DFT results

Q: What does HSE06 give for BaMgPH (P4/nmm)?
A: The B0 is 42 GPa.

Task: estimate the MACE-MPA-0 (machine-learned potential) result for MnPd3Au4 (Immm).
Answer: B0 139 GPa

Task: estimate the HSE12 result for WMn2Zn (P4/mmm) (remark: doubtful).
Answer: B0 102 GPa

Task: estimate the SevenNet-l3i5 (machine-learned potential) result for Sr3HfMn2O9 (P-3m1).
Answer: B0 133 GPa

Q: What does BEEF-vdW give for AuPbTeF (P4/nmm)?
A: The B0 is 49 GPa.

Task: estimate the MACE-MPA-0 (machine-learned potential) result for Sc3MoHf3N8 (R-3m).
Answer: B0 210 GPa

Q: What does HSE06 give for TbPdAl5 (P4/mmm)?
A: The B0 is 95 GPa.

Task: estimate the PBEsol result for ZrPd3Ge2Si2 (Pm).
Answer: B0 137 GPa

Task: estimate the rVV10 result for TiSnPt2S8 (P2/m).
Answer: B0 48 GPa

Task: estimate the PET-OMAD-S (machine-learned potential) result for LaAu4Ga3 (P4/mmm).
Answer: B0 97 GPa

Q: What does MEAM (force field) give for Fe6CoNi3 (P4mm)?
A: The B0 is 183 GPa.

Task: estimate the MACE-MPA-0 (machine-learned potential) result for Sc2Te2Se (Immm).
Answer: B0 33 GPa

Task: estimate the SevenNet-l3i5 (machine-learned potential) result for BZO (Pm-3m) (same cell size and shape as BaNpO3).
Answer: B0 92 GPa

Task: estimate the PBEsol result for Ag5Pt4Ni (Pmmm).
Answer: B0 183 GPa

Task: estimate the HSE06 result for ScMo2B6 (P6/mmm).
Answer: B0 286 GPa

Task: estimate the PET-OMat-S (machine-learned potential) result for K2CdCl2Br2 (I4/mmm).
Answer: B0 18 GPa

Q: What does MACE-MPA-0 (machine-learned potential) give for CoAg2Cu3Sn6 (P3m1)?
A: The B0 is 66 GPa.

Task: estimate the PBEsol result for SrPt2O6 (P-31m).
Answer: B0 98 GPa

Task: estimate the BEEF-vdW result for Sc4Au3Zn (P4/mmm).
Answer: B0 88 GPa

Task: estimate the PBEsol result for Ga6C3N2 (R-3m).
Answer: B0 154 GPa

Task: estimate the SevenNet-0 (machine-learned potential) result for MgSnBr6 (R-3).
Answer: B0 19 GPa

Task: estimate the LDA result for Sb4Te2S (R-3m).
Answer: B0 49 GPa

Task: estimate the PBEsol result for Mn2Ni3Au3 (Pmmm).
Answer: B0 184 GPa

Task: estimate the PBEsol result for Ag6CdGa (P4/mmm) (same cell size and shape as Ag6ZnGa).
Answer: B0 137 GPa